Crystal; Case; Functional; Remark; Zn 2p chemical shift in binding energy, referenced to the average of all Zn sites in the defect-free film [eV]
amorphous InGaZnO₄ (a-InGaZnO₄); "Zn atom (neighbours O at 1.94, 2.02, 2.08 and 2.24 Å; H at 1.78 Å; nearest metal Zn at 2.93 Å; 1.78 Å from the defect) at interstitial H (charge -1; as H on metal; nearest metals Zn at 1.8 Å, Ga at 1.8 Å, In at 2.1 Å, In at 2.7 Å and Zn at 3.1 Å)"; r2SCAN ΔSCF; "not checked against measurements; a learned potential made the glass; usually not the lowest form at this charge; without the cell's charged background, about 0.2 eV higher per unit of positive charge"; -0.56